Computed values

[rev-vdW-DF2] Ru(PF₃)₄(ads) on RuAl(110) with Al/Ru termination (remark: some starts fell apart, so it may be short-lived): sum of net atomic Bader charges over the adsorbate = -0.93 e, Δφ on adsorption at 1.77 nm² per adsorbate = 0.56 eV, highest harmonic vibrational frequency of the adsorbate = 872 cm⁻¹
[ωB97M-V//ωB97X-D3(BJ)] product complex for the gas-phase abstraction reaction RuCl₂(CO)₃ + CH₃ → RuCl(CO)₃ + CH₃Cl, doublet state (remark: not checked against measurements): 298 K enthalpy referenced to the isolated reactants = -113.9 kJ mol⁻¹
[r²SCAN-D4/SMD//B3LYP-D4] the aqueous cleavage of the Si-O bond of Si(OH)2F-OSiH3 (a cluster model of SiO2) by F⁻, 4 further explicit waters, etchant at 1 mol/L, associative path (remark: this method missed its lab check): Δ‡G at 25 °C (greatest increase from the reactants or any preceding local minimum) = 54.6 kJ mol⁻¹, log10 k (Eyring, per bond, k in s⁻¹, 25 °C, 1 M etchant) = 3.2
[PBEsol] α-cristobalite SiO2(101) with 4.9 single silanols per nm², band of the O-C stretch of CH3 bonded to O (the 3rd highest in wavenumber of 3 such; one mode per cell) at the reacting site after the step O-H* + Hf(OMe)4 → O-Hf(OMe)3* + MeOH, 1.6 nm² cell (remark: not checked against measurements; the product may have lower forms; rough, from few k-points): in-plane IR intensity per cell (x + y) = 220 km/mol
[binary-encounter-Bethe (BEB) theory on G0W0 levels//ωB97X-D3(BJ)] gaseous AsOCl, name: chlorooxoarsenic (remark: not checked against measurements): total ionisation cross section σ_ion for 100 eV electrons = 8.13 Å², total ionisation cross section σ_ion for 200 eV electrons = 6.43 Å², total ionisation cross section σ_ion for 500 eV electrons = 3.76 Å², total ionisation cross section σ_ion for 1000 eV electrons = 2.27 Å²
[HSE06] wurtzite GaN (space group P6₃mc, hexagonal), In–vacancy complex (In_Ga–V_N), minimum-energy configuration at every charge state (remark: not checked against measurements): transition level ε(+1/+2) measured from the VBM = 0.00 eV, pressure coefficient of the (+2/+1) transition level relative to the valence band maximum = -37 meV/GPa, pressure coefficient of EC − ε(+2/+1) = 75 meV/GPa
[transition-state theory with Eckart tunneling on ωB97M-V//ωB97X-D3(BJ)] gas-phase reaction GeHF₃ + HF → GeF₄ + H₂ (remark: this method missed its lab check on rates): log10 k_HPL at 100 °C (k in cm³/molecule/s) = -34.0, log10 k_HPL at 200 °C (k in cm³/molecule/s) = -29.6, log10 k_HPL at 300 °C (k in cm³/molecule/s) = -26.7, log10 k_HPL at 400 °C (k in cm³/molecule/s) = -24.6
[r²SCAN+rVV10] a 4-atom Ni cluster on TiN(111), with a full layer of NH in the places of the next N (remark: an idealized termination; this method missed its lab check; reactions weren't searched for, so a lower one may exist): energy of the configuration with broken surface bonds relative to the lowest-energy intact one = -0.50 eV
[PBE0-D3(BJ) on r²SCAN+rVV10 geometries] Y₂Si₂O₇ glass, reaction Si-O + NH3 → Si-NH2 + H-O of one molecule with one Si-O bond, for cleavage of one 1.65 Å bond chosen for its low final-state energy, with attack on Si bound to 4 O and the leaving O bridging 1 Si and 2 Y at 92° and 122° to the cleaved bond (remark: a learned potential made the glass): calculated band gap at Γ of the host cell before the molecule is added = 6.63 eV, calculated Eg (supercell, Γ, pre-reaction complex) = 6.59 eV, calculated electronic gap of the cell at k = 0 in the transition state (TS) = 6.65 eV, calculated Γ–Γ gap of the periodic cell in the product configuration = 6.70 eV
[HSE06] Ga on Si's site near the interface of Si3N4 on the polar faces of GaN, 2.8 Å into the amorphous Si3N4 from interface 2, the N face, (000-1), of GaN against Si3N4, at a site bonded to 4 N (remark: one site in one model): M_tot (spin) for charge state -1 = 0.00 μ_B, d_min of the Ga atom (bond to N, q = -1) = 1.875 Å, intrinsic atomic orbital charge, Ga atom, q = -1 = 0.85 e
[ωB97M-V//ωB97X-D3(BJ)] gas-phase reaction PtH₂F₄ + H₂ → PtH₃F₃ + HF (remark: this method missed its lab check on transition metals' reaction enthalpies; a species has a lower, rearranged form; strong spin-orbit coupling is left out): heat of reaction ΔH at 298 K = 247.4 kJ mol⁻¹, ΔGr at 1 bar and 100 °C = 234.4 kJ mol⁻¹, ΔGr at 1 bar and 200 °C = 231.2 kJ mol⁻¹, ΔGr at 1 bar and 300 °C = 228.1 kJ mol⁻¹, ΔGr at 1 bar and 400 °C = 225.1 kJ mol⁻¹
[LAK with a full core hole on r²SCAN geometries] non-crystalline In-Ga oxide of metal composition In:Ga = 1:2, O atom (neighbours Ga at 1.88 Å (which has 4 O), Ga at 1.88 Å (5 O), In at 2.20 Å (5 O); 2.26 Å from the defect) at an O vacancy (charge +2; the missing O was bonded to 2 In and 2 Ga; nearest metals In at 2.0 Å, Ga at 2.3 Å, Ga at 2.4 Å, In at 2.5 Å and In at 3.5 Å), broadening = 1 eV, energy calibrated to expt. ZnO peak (remark: not checked against measurements; a learned potential made the glass): peak absorption cross section at the oxygen K edge (1st peak out of 4) = 1.04 Mb, peak absorption cross section at the oxygen K edge (2nd peak out of 4) = 0.97 Mb, maximum cross-section of the 3rd of 4 peaks in the O K-edge absorption spectrum = 0.68 Mb, O K-edge XAS peak cross-section (peak 4 of 4) = 0.55 Mb
[HSE06 ΔSCF on r²SCAN+rVV10 geometries] hydroxylated wurtzite ZnO(0001), with 5.6 bridging OH per nm², surface Zn atom (bonded to 4 O; 1.2 Å below the adsorbate-free surface's top heavy atom; one of 2 alike) beside the adsorbed product of the step O-H* + In(acac)3 → O-In(acac)2* + Hacac, coverage 0.92 per nm² (remark: its lab check passed, but had no case like this; the slab has an unscreened polarization field; the slab's own field lowers the top's lines by roughly 0.2 eV against the substrate's; the product may have lower forms): ΔEB(Zn 2p3/2) relative to the substrate line = 0.38 eV
[PBEsol at r²SCAN's lattice] C-type Y₂O₃, O interstitial, C1 geometry, q = +1: length of the defect's O-O bond = 1.371 Å
[ωB97X-D3(BJ)] the gas-phase protolysis BCl(OH)2 + H2O → B(OH)3 + HCl: reaction entropy change ΔS at 298 K and a pressure of 1 bar = -13.6 J/(mol K), reaction zero-point energy change ΔE_ZPE = -2.1 kJ mol⁻¹
[LAK on r²SCAN geometries] non-crystalline In-Ga oxide of metal composition In:Ga = 1:1, H atom (of a hydroxyl; nearest O at 0.997 and 1.74 Å; its O has Ga at 1.87 Å (which has 4 O), Ga at 1.94 Å (5 O)) at an O vacancy holding two H (charge +2; as one H on metal and a hydroxyl; the missing O was bonded to 3 Ga; nearest metals Ga at 1.9 Å, Ga at 2.0 Å, Ga at 2.4 Å, In at 3.3 Å and Ga at 3.3 Å) (remark: such values missed their lab check, which had only other elements; a learned potential made the glass): ²H quadrupole coupling C_Q (eQV_zz/h) = 0.197 MHz, asymmetry parameter of the nuclear quadrupole interaction = 0.09
[r²SCAN+rVV10 on r²SCAN geometries] TiO₂ (space group P4₂/mnm, tetragonal), (001) cleavage, rutile-type, stepped cut, in-plane cell a = 4.60 Å, b = 9.19 Å (remark: not checked against measurements; may depend on the slab's thickness): relaxed cleavage energy (sum over both faces, most stable structure found in r2SCAN) = 3.45 J/m2
[r²SCAN-D4/SMD//B3LYP-D4] reaction between H₂O₂ and Al(OH)₂(NHAlF₂(H₂O))(H₂O) in water yielding AlF₂(OOH)(H₂O) and Al(OH)₂(NH₂)(H₂O), 1 mol dm⁻³ in pure water, undissociated forms, no explicit solvent (remark: checked against only a few measurements): ΔG at 25 °C = -10.2 kJ mol⁻¹
[HSE06 ΔSCF] amorphous HfO₂ film on amorphous Al₂O₃, O atom (bonded to 2 Al at 1.78 to 1.79 Å and 1 Hf at 2.04 Å; 3.3 Å from the defect's centre; 1.0 Å into the amorphous Al2O3 from the interface) at interstitial H (charge +1; 0.6 Å into the amorphous HfO2 from the interface) in a stack (remark: atoms' shifts narrowly missed their lab check; one small model of the interface; includes a wider rearrangement of the stack): core-level shift (CLS) of O 1s from its mean binding energy inside the pristine (defect-free) amorphous Al₂O₃ = 0.86 eV
[r²SCAN with semicore states] non-crystalline Ga-Zn oxide of metal composition Ga:Zn = 2:1, O atom (bonded to 2 Ga and 1 Zn at 1.85 to 1.96 Å), defect-free, melt-quenched sample 4 (remark: such values missed their lab check; a learned potential made the glass): NQCC C_Q for ¹⁷O = 5.20 MHz
[PBE0-D3(BJ)//ωB97X-D3(BJ)] gas-phase protolysis NbH3Cp2 + HCl → NbH2Cp2Cl + H2 (remark: the same calculation in ωB97M-V missed its lab check on transition metals' reaction enthalpies): heat of reaction ΔH at 298 K = -64.9 kJ mol⁻¹
[r2SCAN] IrO₂ (space group P4₂/mnm, tetragonal), Li interstitial: Li Bader charge = 0.86 e, Li magnetic moment = 0 μ_B, relaxation volume = 5.1 Å^3, d_min(Li-O) = 1.84 Å
[binary-encounter-Bethe (BEB) theory on G0W0 levels//ωB97X-D3(BJ)] gaseous Ir(CO)(PF3), name: carbonyl(trifluorophosphine)iridium (remark: not checked against measurements): total ionisation cross section σ_ion for 70 eV electrons = 15.9 Å², total ionisation cross section σ_ion for 100 eV electrons = 16.0 Å², total ionisation cross section σ_ion for 200 eV electrons = 13.6 Å², total ionisation cross section σ_ion for 500 eV electrons = 8.45 Å², total ionisation cross section σ_ion for 1000 eV electrons = 5.25 Å²
[rev-vdW-DF2] the reaction CH3N(CH3)CHCH* → CH3N(CH2)CHCH* + H* on Co/Si-terminated CoSi2(110) (remark: not checked against measurements): reaction energy with each species adsorbed separately = 0.16 eV
[r²SCAN+rVV10] intact Ge–O bond near the interface between GeO₂ and Ge(001), 1.4 Å into the amorphous GeO2 from interface 1, total charge 0, reaction: among the atoms of Ge-O + H2O, a step that breaks Ge-O and O-H and forms Ge-O and O-H (remark: one path at one site in one model; a more direct path may be much lower; more than one step, with one saddle converged; not checked against measurements): apparent reaction barrier measured from the isolated neutral site and gaseous H₂O = 0.18 eV
[r²SCAN with HSE06 band edges] HfSiO4 (space group I41/amd), Mn on Si's site (remark: such peaks were too low in GaN; this method missed its lab check on levels): PL peak position for radiative electron capture by the 0 charge state = 2.44 eV
[HSE06 on r²SCAN geometries] melt-quenched amorphous InGaZnO₄ (quench rate 270 K/ps), O atom (bonded to 1 In, 1 Ga and 2 Zn; 2.75 Å from the defect) at interstitial H (charge -1; as a hydroxyl; nearest metals In at 2.4 Å, In at 2.6 Å, Zn at 2.6 Å, Zn at 2.8 Å and Ga at 2.9 Å) (remark: such values missed their lab check; a learned potential made the glass; it may ionize in a larger cell; metals trap two of the electrons, and in HSE06 such forms are almost never as stable as charge +1; includes a lasting rearrangement of the glass): NQCC C_Q for ¹⁷O = -2.55 MHz
[r2SCAN] HfN (space group Fm-3m), In migration by the vacancy mechanism, on N's site, paired with a vacancy of N (remark: not checked against measurements; activation energies built on it missed their lab check): 3D migration barrier = 3.12 eV, energy of the highest solute–vacancy exchange transition state above the lowest-energy solute–vacancy pair = 2.59 eV
[r2SCAN] amorphous oxide with a metal composition of In:Ga:Zn = 5:1:6, O atom (neighbours Zn at 2.02 Å (which has 4 O), Ga at 2.07 Å (5 O), Zn at 2.10 Å (4 O), In at 2.21 Å (5 O); 3.83 Å from the defect) at an O vacancy (charge +2; the missing O was bonded to 4 Zn; nearest metals Zn at 2.0 Å, Zn at 2.1 Å, Zn at 2.1 Å, Zn at 2.3 Å and Ga at 3.3 Å) (remark: such values missed their lab check; a learned potential made the glass): NQCC C_Q for ¹⁷O = -3.02 MHz, asymmetry parameter of the nuclear quadrupole interaction = 0.64
[HSE06] sinoite (Si₂N₂O), Cr substituting for Si, charge 0, spin 1, about C1 symmetry, nucleus: N with 2 Si at 1.71 to 1.72 Å and 1 Cr at 1.82 Å, 1.82 Å from the atom with the most spin: ¹⁴N isotropic hyperfine coupling constant = -5.77 MHz, ¹⁴N dipolar HFCC A_dip (A∥ = A_iso + 2A_dip) = -0.62 MHz, CQ(¹⁴N) = -1.45 MHz, nuclear quadrupole coupling asymmetry η = 0.07, spin density integrated over the atom's Voronoi cell = -0.005 electrons, PAW-sphere s spin population of the atom = -0.004 electrons
[r²SCAN on HSE06 geometries] theta-Al₂O₃ (space group C2/m, monoclinic), N–vacancy complex (N_O–V_Al), charge +3, spin 1/2, on the Al site with 4 O at a mean 1.77 Å and the O site with 3 Al at a mean 1.83 Å, about Cs symmetry, nucleus: O with 3 Al at 1.78 to 1.86 Å, 3.75 Å from the atom with the most spin: ¹⁷O quadrupole coupling constant = 3.48 MHz, spin density integrated over the atom's Voronoi cell = 0.011 electrons
[RPBE//r²SCAN+rVV10] otherwise clean GaAs(110), reaction AsH3(g) + Cl* → AsH2* + HCl(g) (exchange with a surface group; the molecule's H atom bonds to the surface group's Cl atom, and the rest of the molecule stays on the surface) at a surface Ga atom, a neighbouring As bears H, 1.35 nm² cell (remark: not checked against measurements): adsorption energy before reaction (negative if bound) = -0.16 eV, energy of the separated products relative to the separated reactants = 0.88 eV, energy of the adsorbed products relative to the separated reactants, before desorption = 0.87 eV, desorption energy of the gaseous product = 0.01 eV